DFT results

SrTe(100) on 4H SiC(11-20) was studied in r²SCAN+rVV10, where its separation work equals 0.784 J m-2, its shortest film–substrate distance equals 2.66 angstrom and its dipole potential step across the interface equals -1.06 eV.

the CuCl(110)/LaCrO3(001) heterointerface was studied in r²SCAN+rVV10 with HSE06 band edges, where its VBM of CuCl relative to LaCrO3 equals 0.840 eV and its CBM of CuCl relative to LaCrO3 equals -1.20 eV.

Within r²SCAN+rVV10 with HSE06 band edges, the hexagonal GaN(0001)A/hexagonal BN(0001) heterointerface is found to have a VBM of GaN relative to BN of -1.23 eV and a CBM of GaN relative to BN of -3.55 eV.

La0.5Bi0.5LuO3/KNb0.75Sb0.25O3 on Sr0.5Pb0.5Zr0.5Sn0.5O3(001) was studied in a dielectric-dependent hybrid with spin–orbit coupling, where its VBM of La0.5Bi0.5LuO3 relative to KNb0.75Sb0.25O3 equals 0.917 eV, its calculated band gap of La0.5Bi0.5LuO3 equals 3.92 eV and its calculated band gap of KNb0.75Sb0.25O3 equals 2.98 eV.

Cu(110) on fcc Co(110), lattice match 3 was studied in r²SCAN+rVV10, where its separation work equals 4.73 J m-2, its shortest film–substrate distance equals 2.50 angstrom and its ΔΦ (Cu relative to Co) equals -0.0393 eV.

Within r2SCAN meta-GGA, Pt4InSn (Pmc21, orthorhombic) is found to have a modulus of rigidity of 42 GPa and a tensile modulus of 117 GPa.

I-42d CuAlSe2(110) on P-4m2 AlInP2(100) [zincblende (110)] was studied in r²SCAN+rVV10, where its separation work equals 1.65 J m-2, its shortest film–substrate distance equals 2.23 angstrom and its dipole potential step across the interface equals 0.00661 eV.

Within r²SCAN+rVV10 with HSE06 band edges, the hexagonal MoS2(0001)/ZnTe(111)B heterointerface is found to have a VBM of MoS2 relative to ZnTe of -1.02 eV and a CBM of MoS2 relative to ZnTe of -1.61 eV.